Relaxed structures from a DFT study of Fe on Al's site at the threading mixed (a+c) dislocation in AlN (P63mc)

They can include metastable forms and reference structures, such as a clean host or a free molecule. Learned potentials proposed many of the starting structures, and made any amorphous part.

The defect in the dipole's cell (Al335FeN336, charge -2, net moment 3 μB), relaxed in r2SCAN:
672
Lattice="18.421 -18.8895 1.8583 18.7425 18.8895 -2.6399 0 0 9.9566" pbc="T T T"
N 16.704 11.744 -1.475
N 22.891 11.66 -1.545
Al 27.505 7.217 -1.393
N 19.826 11.709 -1.43
N 15.333 14.503 -1.41
Al 25.943 9.847 -1.261
N 18.46 14.446 -1.25
N 21.553 14.385 -1.281
Al 13.498 9.965 -1.172
Al 24.447 7.203 -1.075
Al 26.094 4.566 -1.038
Al 15.113 7.216 -1.008
Al 16.652 9.936 -0.95
Al 22.876 9.874 -0.999
Al 24.458 12.52 -1.016
Al 15.132 12.715 -0.952
N 20.387 17.112 -0.976
N 17.3 17.196 -0.956
Al 18.263 7.223 -0.89
Al 21.373 7.207 -0.912
Al 19.783 9.908 -0.896
Al 27.896 1.997 -0.777
Al 16.838 4.523 -0.802
Al 19.965 4.524 -0.772
Al 23.049 4.52 -0.843
Al 18.284 12.627 -0.805
Al 21.398 12.578 -0.825
Al 31.354 1.289 -0.714
Al 24.848 1.848 -0.683
Al 34.462 0.993 -0.634
Al 18.682 1.825 -0.581
Al 21.771 1.822 -0.608
Al 20.052 15.297 -0.581
Al 16.893 15.364 -0.625
Al 29.612 -0.545 -0.547
Al 26.657 -0.806 -0.422
N 31.861 4.684 -0.287
Al 18.887 18.022 -0.274
Al 9.437 0.455 -0.071
Al 33.394 3.711 -0.086
Al 28.548 -3.472 0.027
N 7.095 4.414 -0.017
Al 6.546 0.778 0.054
Al 3.485 0.87 0.062
Al 13.177 -3.68 0.243
N 8.837 7.097 0.296
Al 5.426 3.538 0.387
N 29.055 4.569 0.378
N 10.408 9.917 0.441
Al 30.327 -6.12 0.515
N 10.376 4.27 0.478
N 27.461 7.227 0.483
N 8.716 -4.671 0.64
Al 8.619 3.436 0.6
N 11.968 7.117 0.645
N 25.907 9.872 0.622
Al 11.768 -6.377 0.72
Fe 31.825 -3.537 0.716
Al 7.196 6.209 0.696
N 13.53 9.945 0.747
N 7.172 -7.28 0.799
N 26.085 4.54 0.844
N 24.43 7.203 0.813
N 32.694 -1.53 0.938
Al 30.628 3.687 0.852
Al 29.044 6.342 0.904
N 15.131 7.195 0.905
N 22.858 9.886 0.894
N 24.417 12.557 0.871
Al 10.26 -9.029 0.991
Al 10.27 -3.887 1.009
N 13.68 4.413 0.96
N 23.056 4.507 1.05
Al 10.366 6.13 1.036
N 18.274 7.213 1.014
N 21.373 7.202 0.984
N 16.667 9.933 0.958
N 19.784 9.909 1.004
N 15.165 12.713 0.969
N 31.233 1.841 1.055
N 27.953 1.899 1.113
N 16.858 4.499 1.106
N 19.98 4.509 1.128
Al 27.482 8.984 1.05
N 18.294 12.633 1.1
N 21.379 12.599 1.072
Al 8.743 -6.422 1.212
N 5.818 -4.576 1.17
N 24.865 1.823 1.216
Al 11.944 8.986 1.179
N 29.621 -0.619 1.338
N 34.445 1.087 1.269
N 12.5 1.614 1.329
N 15.605 1.767 1.313
N 18.701 1.805 1.321
N 21.788 1.805 1.293
Al 26.005 6.327 1.317
Al 13.539 11.795 1.334
N 20.039 15.331 1.32
N 16.968 15.396 1.292
Al 27.675 3.701 1.397
Al 13.56 6.266 1.411
Al 15.08 9.033 1.449
Al 24.416 8.977 1.376
N 7.793 -1.971 1.501
N 20.517 -0.903 1.527
N 23.592 -0.898 1.503
N 26.641 -0.828 1.472
Al 12.161 3.445 1.538
Al 22.939 6.305 1.545
Al 22.91 11.652 1.542
N 4.724 -1.833 1.606
N 11.318 -1.328 1.636
N 14.35 -0.991 1.638
N 17.435 -0.913 1.569
Al 34.224 -0.762 1.633
Al 24.636 3.63 1.639
Al 16.718 6.322 1.592
Al 19.844 6.317 1.632
Al 18.221 9.024 1.577
Al 21.334 8.994 1.553
Al 19.824 11.697 1.647
Al 16.689 11.75 1.583
N 18.882 18.071 1.624
N 22.322 -14.387 1.711
N 19.206 -14.333 1.731
Al 7.378 -3.752 1.733
N 22.321 -3.616 1.723
Al 15.324 3.589 1.715
Al 21.56 3.614 1.749
Al 15.331 14.531 1.708
N 19.235 -3.608 1.753
N 25.42 -3.597 1.767
N 9.411 0.486 1.792
Al 18.456 3.62 1.773
N 33.381 3.828 1.796
Al 18.456 14.412 1.815
Al 21.545 14.361 1.8
Al 18.822 -17.973 1.949
N 16.151 -14.262 1.894
N 20.932 -11.684 1.874
N 24.078 -11.738 1.927
N 22.546 -9.021 1.93
N 20.933 -6.314 1.873
N 24.053 -6.326 1.9
N 16.171 -3.628 1.869
N 28.489 -3.436 1.878
N 6.556 0.818 1.944
Al 23.376 0.919 1.929
Al 26.473 0.991 1.863
Al 29.618 1.218 1.856
N 17.836 -11.638 1.98
N 19.43 -8.987 1.962
N 25.69 -9.034 2.043
N 17.842 -6.301 1.966
Al 4.384 -3.643 1.981
Al 31.202 -1.321 1.952
Al 14.127 0.84 2.011
N 3.504 0.902 1.961
Al 17.198 0.904 1.99
Al 20.285 0.911 1.97
Al 32.932 2.045 2
N 16.345 -8.97 2.141
N 27.204 -6.271 2.062
N 13.152 -3.754 2.109
Al 28.238 -1.647 2.148
Al 17.307 17.146 2.108
Al 20.369 17.081 2.099
Al 20.725 -15.296 2.215
N 14.778 -6.335 2.195
Al 19.016 -1.796 2.207
Al 22.098 -1.798 2.174
Al 25.185 -1.768 2.169
Al 11.171 0.526 2.178
Al 17.653 -15.255 2.3
N 14.772 -11.597 2.266
Al 15.946 -1.818 2.286
Al 9.483 -1.485 2.335
Al 6.338 -1.018 2.28
Al 3.233 -0.921 2.334
N 5.45 3.572 2.294
Al 22.472 -12.617 2.424
N 30.43 -6.135 2.447
Al 20.805 -4.504 2.373
Al 23.911 -4.5 2.383
Al 12.897 -1.965 2.4
Al 19.371 -12.58 2.455
Al 20.982 -9.902 2.512
Al 24.104 -9.93 2.549
N 13.267 -8.969 2.463
Al 19.404 -7.197 2.526
Al 22.503 -7.212 2.487
Al 17.738 -4.5 2.457
Al 27.074 -4.413 2.5
N 8.632 3.437 2.49
Al 17.9 -9.877 2.626
Al 25.646 -7.197 2.579
N 11.716 -6.341 2.599
Al 8.186 1.595 2.649
N 30.432 3.843 2.642
N 7.221 6.223 2.605
Al 16.315 -12.535 2.654
N 11.728 -11.599 2.69
Al 27.25 -9.941 2.737
Al 16.346 -7.198 2.701
Al 14.718 -4.548 2.661
Al 5.101 1.743 2.655
Al 2.01 1.805 2.659
Al 28.812 -7.097 2.834
N 10.147 -3.661 2.778
N 28.944 6.398 2.784
Al 14.841 -9.853 2.893
N 10.208 -8.998 2.871
Al 31.974 4.685 2.863
N 27.421 8.99 2.936
Al 13.297 -7.209 3.022
Al 30.705 -4.26 3.037
Al 7.095 4.375 3.045
N 10.42 6.124 2.958
Al 13.293 -12.505 3.055
N 8.691 -6.365 3.09
Al 11.705 -4.555 3.113
N 11.976 8.958 3.096
N 25.933 6.311 3.207
N 13.56 11.781 3.249
Al 11.79 -9.865 3.285
N 32.307 -3.25 3.317
N 27.53 3.668 3.262
N 13.588 6.244 3.321
N 24.373 8.967 3.266
N 12.144 3.452 3.431
N 22.892 6.282 3.441
Al 8.806 7.088 3.355
N 15.101 9.017 3.36
N 22.894 11.658 3.433
Al 10.263 -7.255 3.462
N 34.283 -0.699 3.528
N 24.556 3.591 3.532
Al 29.073 4.661 3.48
N 16.715 6.302 3.498
N 19.82 6.297 3.533
N 18.226 9.011 3.48
N 21.316 8.985 3.45
Al 10.377 9.907 3.499
N 16.723 11.735 3.491
N 19.834 11.702 3.547
N 7.286 -3.667 3.599
N 31.306 -0.569 3.65
N 15.303 3.565 3.622
N 21.507 3.583 3.649
Al 10.42 4.301 3.562
Al 27.486 7.244 3.587
N 15.389 14.483 3.631
N 18.421 3.592 3.677
Al 11.951 7.133 3.704
Al 25.937 9.856 3.717
N 18.49 14.428 3.723
N 21.563 14.381 3.696
Al 8.836 -4.629 3.757
N 23.324 0.88 3.83
N 26.423 0.943 3.765
N 29.524 1.261 3.751
Al 13.504 9.951 3.812
N 18.834 -17.93 3.85
Al 7.222 -7.268 3.894
N 4.333 -3.599 3.873
N 14.101 0.804 3.907
N 17.162 0.87 3.889
N 20.239 0.878 3.871
N 32.997 2.055 3.894
Al 26.079 4.571 3.941
Al 24.441 7.206 3.903
Al 13.657 4.459 4.021
Al 15.115 7.211 3.971
Al 16.659 9.928 4.027
Al 22.876 9.874 3.98
Al 24.458 12.523 3.962
Al 15.158 12.662 4.032
N 20.399 17.106 4.003
N 17.327 17.169 4.014
N 20.745 -15.264 4.117
N 18.974 -1.829 4.106
N 22.059 -1.831 4.075
N 25.155 -1.805 4.073
N 28.245 -1.71 4.057
Al 32.734 -1.577 4.082
N 11.154 0.556 4.054
Al 23.046 4.52 4.135
Al 18.264 7.22 4.089
Al 21.372 7.206 4.067
Al 19.786 9.903 4.083
N 17.666 -15.209 4.193
N 15.905 -1.856 4.182
N 9.428 -1.378 4.237
N 6.289 -0.964 4.183
N 3.198 -0.874 4.234
Al 27.91 2.015 4.172
Al 16.839 4.522 4.177
Al 19.965 4.523 4.206
Al 18.297 12.614 4.176
Al 21.402 12.576 4.154
N 22.485 -12.594 4.326
Al 5.835 -4.601 4.266
N 17.696 -4.525 4.35
N 20.776 -4.526 4.273
N 23.899 -4.524 4.29
N 12.879 -2.019 4.279
Al 34.483 1.017 4.326
Al 31.38 1.226 4.282
Al 24.854 1.846 4.296
N 19.375 -12.554 4.351
N 20.976 -9.892 4.412
N 19.378 -7.202 4.422
N 22.49 -7.22 4.391
N 27.08 -4.465 4.421
Al 29.578 -0.534 4.448
Al 12.502 1.682 4.399
Al 15.591 1.799 4.388
Al 18.684 1.825 4.397
Al 21.774 1.822 4.371
Al 16.972 15.346 4.379
Al 20.068 15.291 4.4
N 16.309 -12.494 4.54
N 17.883 -9.861 4.518
N 24.11 -9.928 4.456
N 25.643 -7.218 4.492
N 14.657 -4.579 4.545
N 8.139 1.658 4.54
Al 17.33 -17.02 4.573
N 16.305 -7.202 4.589
Al 7.741 -2.045 4.599
Al 17.424 -0.888 4.646
Al 20.506 -0.885 4.604
Al 23.59 -0.879 4.582
Al 26.664 -0.814 4.566
N 5.069 1.791 4.555
N 1.986 1.851 4.559
N 27.268 -9.965 4.653
N 28.815 -7.161 4.745
Al 4.696 -1.868 4.682
Al 11.287 -1.21 4.731
Al 14.338 -0.947 4.714
N 31.926 4.728 4.729
Al 18.904 18.018 4.704
Al 19.238 -14.367 4.812
Al 22.339 -14.417 4.785
N 14.81 -9.834 4.777
Al 19.23 -3.59 4.832
Al 22.32 -3.597 4.798
Al 25.445 -3.571 4.839
N 13.266 -12.442 4.935
N 13.241 -7.226 4.906
N 30.352 -4.344 4.902
Al 9.438 0.455 4.906
Al 33.42 3.707 4.893
Al 16.206 -14.297 4.986
Al 20.946 -11.697 4.952
Al 24.073 -11.748 4.996
Al 19.444 -8.984 5.044
Al 22.543 -9.016 5.005
Al 17.851 -6.287 5.049
Al 20.932 -6.301 4.95
Al 24.045 -6.307 4.973
N 11.621 -4.63 4.981
Al 16.173 -3.601 4.954
Al 28.643 -3.5 5.01
Al 6.548 0.778 5.032
Al 3.489 0.87 5.04
N 7.095 4.413 4.96
Al 17.874 -11.652 5.067
Al 25.673 -9.029 5.111
Al 27.184 -6.255 5.129
N 11.742 -9.861 5.165
Al 16.377 -8.965 5.23
Al 13.178 -3.678 5.221
N 10.205 -7.274 5.341
Al 14.801 -6.315 5.288
N 28.984 4.657 5.334
N 8.834 7.092 5.272
Al 14.836 -11.603 5.354
Al 5.428 3.537 5.365
N 10.4 9.897 5.415
Al 30.35 -6.156 5.471
N 10.376 4.267 5.456
N 27.446 7.253 5.469
Al 13.314 -8.979 5.557
N 8.717 -4.667 5.619
Al 8.619 3.435 5.578
N 11.967 7.111 5.622
N 25.9 9.882 5.602
Al 11.768 -6.373 5.697
Al 30.574 3.883 5.692
Al 7.194 6.207 5.674
N 13.521 9.936 5.728
Al 11.784 -11.616 5.783
N 7.17 -7.275 5.776
N 26.067 4.554 5.822
N 24.422 7.209 5.791
N 32.694 -1.555 5.947
N 13.68 4.412 5.939
Al 29.028 6.4 5.899
N 15.13 7.192 5.884
N 16.669 9.924 5.935
N 22.854 9.89 5.872
N 24.413 12.561 5.85
N 15.155 12.651 5.933
Al 10.255 -9.02 5.967
Al 10.271 -3.881 5.988
Al 32.271 -3.414 5.968
N 23.052 4.509 6.029
Al 10.365 6.127 6.014
N 18.274 7.211 5.993
N 21.371 7.204 5.963
Al 27.475 9.005 6.034
N 19.782 9.91 5.983
N 5.822 -4.575 6.148
N 27.941 1.945 6.062
N 16.858 4.498 6.085
N 19.979 4.509 6.107
N 18.283 12.629 6.081
N 21.373 12.6 6.051
Al 8.742 -6.417 6.189
N 34.504 1.056 6.233
N 31.412 1.372 6.182
N 24.87 1.823 6.194
Al 11.938 8.976 6.16
N 29.571 -0.58 6.308
N 12.5 1.614 6.308
N 15.606 1.766 6.292
N 18.702 1.805 6.299
N 21.79 1.805 6.271
Al 25.993 6.338 6.297
Al 13.509 11.794 6.311
N 20.019 15.327 6.3
N 16.916 15.382 6.272
Al 27.653 3.736 6.379
Al 13.559 6.264 6.389
Al 15.077 9.032 6.427
Al 24.411 8.982 6.356
N 17.331 -16.969 6.471
N 7.795 -1.97 6.48
N 17.437 -0.913 6.547
N 20.52 -0.903 6.505
N 23.6 -0.899 6.481
N 26.665 -0.843 6.459
Al 12.161 3.444 6.517
Al 22.936 6.306 6.525
Al 21.332 8.995 6.533
Al 22.905 11.655 6.522
N 4.729 -1.834 6.584
N 11.318 -1.329 6.614
N 14.35 -0.991 6.617
Al 34.287 -0.779 6.61
Al 24.63 3.631 6.619
Al 16.717 6.322 6.571
Al 19.844 6.317 6.611
Al 18.22 9.021 6.557
Al 16.682 11.737 6.573
Al 19.818 11.699 6.627
Al 15.239 14.467 6.648
N 18.863 18.063 6.601
N 22.324 -14.386 6.689
N 19.213 -14.329 6.708
Al 7.379 -3.75 6.712
N 19.239 -3.607 6.731
N 22.331 -3.615 6.7
N 25.453 -3.595 6.743
Al 31.337 -0.538 6.743
Al 15.324 3.589 6.693
Al 21.558 3.614 6.728
N 16.173 -3.627 6.847
N 9.412 0.487 6.769
Al 26.483 0.991 6.835
Al 18.456 3.62 6.751
N 33.404 3.78 6.764
Al 18.425 14.411 6.806
Al 21.533 14.362 6.78
Al 18.829 -17.967 6.922
N 16.163 -14.257 6.872
N 20.934 -11.682 6.852
N 24.078 -11.739 6.905
N 19.432 -8.985 6.94
N 22.547 -9.02 6.908
N 17.844 -6.299 6.944
N 20.935 -6.313 6.851
N 24.056 -6.324 6.878
N 28.632 -3.499 6.92
N 6.558 0.818 6.923
N 3.511 0.901 6.939
Al 20.286 0.911 6.948
Al 23.379 0.919 6.907
Al 29.561 1.321 6.851
N 17.841 -11.635 6.959
N 25.689 -9.036 7.021
N 27.203 -6.282 7.036
Al 4.389 -3.643 6.96
Al 14.127 0.84 6.989
Al 17.199 0.904 6.968
Al 33.027 2 7.003
N 16.351 -8.965 7.119
N 13.153 -3.754 7.087
Al 25.196 -1.766 7.149
Al 28.293 -1.656 7.138
Al 17.28 17.137 7.101
Al 20.356 17.08 7.079
Al 20.729 -15.295 7.193
N 14.785 -11.581 7.239
N 14.78 -6.333 7.173
Al 19.018 -1.796 7.185
Al 22.103 -1.797 7.152
Al 11.172 0.526 7.157
Al 17.665 -15.249 7.278
Al 15.947 -1.818 7.264
Al 9.483 -1.483 7.314
Al 6.339 -1.018 7.259
Al 3.239 -0.922 7.313
N 5.452 3.573 7.273
Al 19.374 -12.578 7.434
Al 22.472 -12.617 7.402
N 13.272 -8.964 7.442
N 30.384 -6.189 7.379
Al 17.74 -4.499 7.435
Al 20.81 -4.503 7.35
Al 23.924 -4.497 7.358
Al 12.898 -1.965 7.379
Al 20.983 -9.901 7.491
Al 24.103 -9.931 7.527
Al 19.405 -7.195 7.505
Al 22.504 -7.21 7.466
Al 27.087 -4.427 7.473
N 8.633 3.437 7.468
N 30.44 3.699 7.466
Al 16.319 -12.531 7.631
Al 17.902 -9.874 7.605
Al 25.642 -7.2 7.559
N 11.717 -6.339 7.577
Al 14.719 -4.546 7.639
Al 8.187 1.595 7.627
Al 5.104 1.743 7.634
Al 2.019 1.804 7.638
N 7.221 6.223 7.584
N 11.732 -11.588 7.666
Al 27.244 -9.95 7.716
Al 16.348 -7.194 7.68
N 10.207 -8.992 7.849
Al 28.793 -7.132 7.81
N 10.147 -3.66 7.758
Al 31.968 4.605 7.809
N 28.974 6.343 7.779
Al 14.848 -9.843 7.873
Al 30.368 -4.327 7.905
N 32.118 -3.51 7.859
N 10.419 6.123 7.937
N 27.43 8.974 7.917
Al 13.313 -12.458 8.047
Al 13.298 -7.205 8.001
Al 7.096 4.376 8.024
N 8.689 -6.362 8.069
Al 11.705 -4.554 8.091
N 11.971 8.958 8.077
N 27.55 3.66 8.245
N 25.938 6.306 8.183
N 24.374 8.965 8.245
N 13.529 11.799 8.229
Al 11.791 -9.853 8.26
N 13.587 6.244 8.3
Al 8.806 7.088 8.335
N 15.095 9.023 8.338
Al 10.263 -7.249 8.44
N 12.144 3.451 8.41
N 22.894 6.284 8.42
N 21.314 8.988 8.429
N 34.242 -0.743 8.489
N 24.562 3.593 8.511
Al 10.421 4.301 8.541
Al 29.147 4.575 8.474
N 16.714 6.304 8.476
N 19.82 6.298 8.512
N 18.222 9.015 8.461
Al 10.375 9.911 8.482
N 7.283 -3.665 8.578
N 31.319 -0.526 8.602
N 15.303 3.565 8.6
N 21.508 3.584 8.628
Al 8.834 -4.627 8.736
N 26.409 0.946 8.737
N 29.483 1.243 8.716
N 18.421 3.593 8.655
Al 11.951 7.135 8.683
N 18.853 -17.936 8.826
N 20.237 0.878 8.849
N 23.319 0.881 8.808
Al 7.218 -7.26 8.875
N 4.325 -3.598 8.852
N 14.1 0.804 8.885
N 17.161 0.87 8.867
N 33.02 2.052 8.871
N 28.24 -1.698 9.032
Al 32.658 -1.626 9.05
N 11.153 0.555 9.032
Al 13.657 4.46 8.999
N 20.75 -15.265 9.096
N 18.972 -1.83 9.084
N 22.055 -1.83 9.052
N 25.148 -1.805 9.05
N 17.676 -15.216 9.173
Al 5.829 -4.597 9.245
N 20.77 -4.527 9.249
N 15.903 -1.857 9.16
N 9.425 -1.377 9.215
N 6.285 -0.963 9.161
N 3.19 -0.875 9.213
N 19.375 -12.555 9.33
N 22.485 -12.594 9.305
N 17.693 -4.528 9.328
N 23.884 -4.525 9.263
N 12.878 -2.02 9.258
N 20.975 -9.893 9.39
N 24.109 -9.929 9.435
N 19.376 -7.204 9.401
N 22.487 -7.221 9.369
N 27.028 -4.472 9.373
Al 12.501 1.682 9.378
Al 15.591 1.799 9.366
N 16.306 -12.506 9.517
N 17.88 -9.866 9.497
N 25.637 -7.22 9.471
N 14.655 -4.582 9.523
N 8.138 1.658 9.519
N 1.98 1.849 9.538
N 5.067 1.79 9.534
Al 17.358 -17.029 9.556
N 27.266 -9.966 9.633
N 16.302 -7.208 9.568
Al 7.738 -2.043 9.578
Al 17.422 -0.888 9.625
Al 20.503 -0.885 9.583
Al 23.585 -0.878 9.56
N 28.804 -7.164 9.73
Al 4.69 -1.866 9.661
Al 11.286 -1.211 9.71
Al 14.337 -0.948 9.693
Al 19.243 -14.369 9.792
Al 22.341 -14.417 9.764
N 14.806 -9.852 9.759
N 30.178 -4.373 9.758
Al 19.226 -3.591 9.811
Al 22.312 -3.598 9.776
Al 25.421 -3.572 9.819
N 13.262 -12.488 9.918
Al 20.945 -11.698 9.931
N 13.241 -7.233 9.885
Al 20.929 -6.301 9.929
Al 16.171 -3.603 9.933
Al 16.211 -14.31 9.966
Al 17.87 -11.657 10.045
Al 24.073 -11.749 9.974
Al 19.441 -8.987 10.022
Al 22.542 -9.017 9.983
Al 17.849 -6.29 10.028
Al 24.041 -6.306 9.951
N 11.621 -4.634 9.959
N 11.744 -9.879 10.142
Al 25.672 -9.029 10.089
Al 27.176 -6.248 10.107
Al 16.373 -8.973 10.21
Al 14.829 -11.626 10.341
N 10.206 -7.281 10.32
Al 14.8 -6.319 10.267
Al 13.312 -8.988 10.536
Al 11.796 -11.635 10.773
N 17.32 -16.986 11.454
